According to DFT (r2SCAN), a neutral In vacancy (site 2 of 5) in In5N2P3 [Cm] (30-atom cell, from the pure elements) has a defect formation enthalpy ΔH_f of 2.95 eV.
At the DFT (r2SCAN) level, the neutral O vacancy (site 8 of 8) in ordered Sr0.25Ca0.75SnO3 [Pm, No. 6] (40-atom host supercell, chemical potentials taken from the elemental phases) shows a defect formation enthalpy ΔH_f of 4.82 eV.
At the PET-OMAD-S (machine-learned potential) level, a neutral La vacancy in LaPtSi2 [Cmcm] (32-atom cell, from the pure elements) shows a defect formation enthalpy ΔH_f of 4.07 eV.
At the hybrid DFT (HSE06) level, a neutral Mo interstitial in Mo2Ge3 [C2/m, No. 12] (supercell size: 30 atoms, chemical potential limit: Mo-rich) (remark: doubtful: it includes the strain energy of another functional's geometry) shows a defect formation enthalpy ΔH_f of 0.26 eV.
According to SCAN+rVV10, a neutral Rh vacancy in Y3Rh2AuIn3 [P31m] (27-atom cell, from the pure elements) (remark: doubtful: it includes the strain energy of another functional's geometry) has a defect formation enthalpy ΔH_f of 1.69 eV.
At the DFT (PBEsol) level, a neutral O interstitial in Ca3TaO6 [R-3, No. 148] (40-atom host supercell, chemical potentials taken from the elemental phases) shows a defect formation enthalpy ΔH_f of -0.84 eV.
At the MACE-MPA-0 (machine-learned potential) level, the neutral Mg vacancy (8-fold site) in Mg6IrBi2 [P31m, No. 157] (27-atom host supercell, chemical potentials taken from the elemental phases) (remark: doubtful: it relaxed to a cell whose proportions differ from the given one's by over 8%) shows a defect formation enthalpy ΔH_f of 1.55 eV.
At the DFT (PBEsol) level, a neutral Li interstitial in Y6VO12 [R-3, No. 148] (38-atom host supercell, chemical potentials taken from the elemental phases) shows a defect formation enthalpy ΔH_f of -3.12 eV.
At the SevenNet-0 (machine-learned potential) level, neutral Sb on the Ga site (site 3 of 3) in Ga6AsSb5 [C2, No. 5] (36-atom host supercell, chemical potentials taken from the elemental phases) shows a defect formation enthalpy ΔH_f of 0.89 eV.
At the DFT-LDA level, the neutral Mn vacancy in KMnCl3 [I4/mcm, No. 140] (30-atom host supercell, chemical potentials taken from the elemental phases) (remark: doubtful: it includes the strain energy of another functional's geometry) shows a defect formation enthalpy ΔH_f of 1.17 eV.
At the DFT (PBEsol) level, neutral Ga on the Cu site in 2H-CuGaO2 [P6_3/mmc, No. 194] (32-atom host supercell, chemical potentials taken from the elemental phases) shows a defect formation enthalpy ΔH_f of 0.16 eV.
According to DFT (r2SCAN), the neutral Te vacancy in NaAuPbTe2 [P-1, No. 2] (30-atom host supercell, chemical potentials taken from the elemental phases) has a defect formation enthalpy ΔH_f of 1.84 eV.
At the SevenNet-0 (machine-learned potential) level, a neutral V vacancy in Mg3VRh4 [P4/mmm] (32-atom cell, from the pure elements) shows a defect formation enthalpy ΔH_f of 2.27 eV.
According to r²SCAN+D3(BJ)-ATM+SOC, the neutral Ag vacancy (site 3 of 4) in Ag9Zn2Al [P4/mmm, No. 123] (24-atom host supercell, chemical potentials taken from the elemental phases) has a defect formation enthalpy ΔH_f of 0.77 eV.
At the PBEsol+D3 level, a neutral F interstitial in CsClF6 [R-3] (24-atom cell, from the pure elements) (remark: doubtful: it includes the strain energy of another functional's geometry) shows a defect formation enthalpy ΔH_f of 0.92 eV.
According to hybrid DFT (HSE06), a neutral Sn vacancy (site 4 of 4) in Sn8GeSi7 [P-4] (32-atom cell, from the pure elements) (remark: doubtful: it includes the strain energy of another functional's geometry) has a defect formation enthalpy ΔH_f of 2.41 eV.
According to PET-MAD-S 1.6 (machine-learned potential), a neutral In interstitial in CuIn [I4/m, No. 87] (supercell size: 24 atoms, chemical potential limit: In-rich) has a defect formation enthalpy ΔH_f of 0.69 eV.
According to DFT (PBEsol), the neutral In vacancy (site 1 of 4) in In2AlAsSb2 [Pm, No. 6] (24-atom host supercell, chemical potentials taken from the elemental phases) (remark: doubtful) has a defect formation enthalpy ΔH_f of 1.78 eV.
At the DFT-LDA level, the neutral Pd vacancy in MgScPdNi [F-43m, No. 216] (32-atom host supercell, chemical potentials taken from the elemental phases) (remark: doubtful: it includes the strain energy of another functional's geometry) shows a defect formation enthalpy ΔH_f of 2.00 eV.
According to SCAN+rVV10, the neutral Ni vacancy in HfNiGe [F-43m, No. 216] (24-atom host supercell, chemical potentials taken from the elemental phases) (remark: doubtful: it includes the strain energy of another functional's geometry) has a defect formation enthalpy ΔH_f of 2.25 eV.
According to DFT (r2SCAN), a neutral As interstitial in InGa5As5Sb [Pm, No. 6] (24-atom host supercell, chemical potentials taken from the elemental phases) has a defect formation enthalpy ΔH_f of 3.19 eV.
At the DFT (PBEsol) level, neutral Al on the P site in Ga2AlN2P [Imm2, No. 44] (30-atom host supercell, chemical potentials taken from the elemental phases) shows a defect formation enthalpy ΔH_f of 2.70 eV.
According to DFT (r2SCAN), a neutral Ca vacancy in Ca2VO3 [Immm] (36-atom cell, from the pure elements) has a defect formation enthalpy ΔH_f of 3.18 eV.
At the GAM level, neutral Te on the S site (site 3 of 3) in Mo3ReS6Te2 [Pmm2, No. 25] (24-atom host supercell, chemical potentials taken from the elemental phases) (remark: doubtful: it includes the strain energy of another functional's geometry) shows a defect formation enthalpy ΔH_f of 0.94 eV.